Task: estimate the r2SCAN result for BaCaGe2H4O8 (I-4) (remark: doubtful: the cell and its end members may not have kept one structure).
Answer: E_mix (ref. BaH2GeO4 and CaH2GeO4, both I-42d) 26.18 meV atom⁻¹